Computed values

r2SCAN predicts that SrNd$_2$O$_4$ (Fd$\bar{3}$m, No. 227) (remark: 4f levels left out) has a calculated bandgap energy of 4.09 eV.
r2SCAN predicts that Sc3In5O12 (Ia-3d) has a calculated bandgap energy of 2.36 eV.
HSE06 gives CdGeN2 (Pna21) a calculated bandgap energy of 2.26 eV.
HSE06 predicts that Ba$_2$CaP$_2$ (P2$_1$/c, No. 14) has a calculated bandgap energy of 2.19 eV.